{"formula": "AgGeS2Se", "sg": "C2/m, monoclinic", "case": "under biaxial strain of +1.5% in the (001) plane", "xc": "rVV10", "mean atomic volume [Å³ per atom]": 24.1}
{"formula": "CaPd2Au4", "sg": "I4/mmm", "xc": "HSE06", "remark": "doubtful: it includes the strain energy of another functional's geometry", "formation energy from the elements [eV per atom]": -0.44}
{"formula": "SrCu2Te2", "sg": "I4/mmm", "case": "+2.4% uniaxial strain along [100]", "xc": "PBEsol", "strain energy Es [meV atom⁻¹]": 3.610, "uniaxial stress (tension positive) [GPa]": 2.093}
{"formula": "In4O8Sn", "sg": "C2/m, monoclinic", "xc": "SevenNet-l3i5 (machine-learned potential)", "mean atomic volume [Å³ per atom]": 15.1}